Task: estimate the r²SCAN result for the (0001) surface of InBiTe (space group #164).
Answer: E_surf 0.05 J m⁻²